Computed values

* Al₅As₃S₃ (space group Pmm2): DFT-r2SCAN one-dimensional r.m.s. amplitude of vibration of aluminum atoms at 0 K 0.052 Å, one-dimensional r.m.s. amplitude of vibration of arsenic atoms at 0 K 0.041 Å, one-dimensional r.m.s. amplitude of vibration of sulfur atoms at 0 K 0.055 Å
* baddeleyite (ZrO₂), nitrogen–calcium complex (N_O–Ca_Zr): DFT-r2SCAN (remark: Ca_Zr–N_O(+5) may not be converged; the host may rearrange around Ca_Zr(0)) pair binding energy (isolated defects minus complex) for Ca_Zr× + N_O••••• -> (Ca_Zr–N_O)••••• 1.01 eV
* AcPtAl4Si2 (space group P4/mmm): DFT-r2SCAN electric field gradient Vzz at Si 1.07 ×10²¹ V/m²
* HfTe₅ (space group Cmcm), n-type conduction: r²SCAN + SOC (remark: The undoped crystal's own electrons and holes change the coefficient by 10 μV/K or more up to 10¹⁹ per cm³ at 300 K, up to 10²⁰ at 600 K and up to 10²⁰ at 900 K, and the second set's often at heavier doping and lower temperature too. Those values hang on the overlap, and on giving electrons and holes the same relaxation time. r2SCAN can close a real gap. HSE06 gives these bands a gap of 0.06 eV) (PF/τ)_max (300 K) 93 ×10¹⁰ W/(m K² s)
* NaHF2 (space group R-3m), at 300 K: DFT-r2SCAN median free path ℓ of the phonons that carry heat 12 nm, τ_median of heat-conducting phonons 4.1 ps
* ScIrSi (space group Pnma): DFT-r2SCAN electric field gradient Vzz at Ir -16.4 ×10²¹ V/m², EFG asymmetry parameter η at the Ir site 0.54
* TaVMn2Ir2Al2 (space group P-4m2): DFT-r2SCAN electric field gradient Vzz at Ta -1.02 ×10²¹ V/m², magnitude of the Ta quadrupole coupling constant 78.3 MHz, highest pure quadrupole resonance frequency of tantalum 16.8 MHz
* 2H-WS2 (space group P63/mmc), As on W's site: DFT-HSE06 (remark: further charges may be stable) ZPL energy for electron capture by the 0 charge state 1.24 eV, lattice reorganization energy λ (e⁻ capture, initial q = 0) 0.03 eV, emission peak energy for radiative electron capture in charge state 0 1.20 eV, emission FWHM at 300 K for electron capture in charge state 0 0.09 eV
* Pt₂PdSi (space group Cmcm): DFT-r2SCAN electric field gradient Vzz at Pt 8.44 ×10²¹ V/m², EFG asymmetry parameter η at the Pt site 0.99
* hexagonal WC(101̄0)/tetragonal TaP(001) interface: r²SCAN+rVV10 (remark: the work of separation and contact potential missed their lab checks) separation work 3.90 J/m², contact potential Vc 0.88 eV
* Fe₂NiPdN (space group P4/mmm): DFT-r2SCAN (remark: elastically unstable) elastic stiffness constant C66 -26.3 GPa
* CePdIn₂ (space group Cmcm): DFT-r2SCAN electric field gradient Vzz at Pd -4.36 ×10²¹ V/m², EFG asymmetry parameter η at the Pd site 0.88, magnitude of the Pd quadrupole coupling constant 69.5 MHz, highest pure quadrupole resonance frequency of palladium 18.8 MHz, electric field gradient Vzz at In 7.36 ×10²¹ V/m², EFG asymmetry parameter η at the In site 0.21